InCdVBr6 [P312], on the lattice of InMnVBr6 / LDA / net spin moment 0.22 μB/atom
CoNi3 [I4/mmm] / HSE (remark: doubtful: the cell isn't fully relaxed) / net spin moment 1.17 μB/atom [observed: Co0.25Ni0.75 (alloy, Fm-3m): saturation moment per atom 0.89 μB]
MnInSn [I4mm, #107] / WC / net spin moment 1.13 μB/atom
VSe (vanadium(II) selenide) [P63/mmc, #194], [0001] axis strained uniaxially by -1% / HSE (remark: not the ground state) / net spin moment 1.50 μB/atom
MnZnO2 [P-4m2, #115] / r²SCAN / net spin moment 1.25 μB/atom
K3LaTb2S6 [C2/m] / GGA-PBEsol / net spin moment 1.00 μB/atom
inverse Heusler Mn2RuSn [F-43m, #216] / WC / net spin moment 1.83 μB/atom
Mn3Mo [Immm] / PBEsol+SOC (remark: doubtful) / net spin moment 1.59 μB/atom
NbAgCo3Ni [R3m], +1.5% biaxial strain in the (0001) plane, other dimensions held / r²SCAN / net spin moment 0.72 μB/atom
MnCuF6 [R-3, #148] / r2SCAN+rVV10 (remark: not the ground state) / net spin moment 0.50 μB/atom
Mn2Ge [P63/mmc, #194], [0001]–[11-20] shear strain: +4.5% / OFR2 / net spin moment 1.46 μB/atom
Mn5Hg2S6Se [Imm2] / GGA-PBEsol (remark: not the ground state) / net spin moment 1.73 μB/atom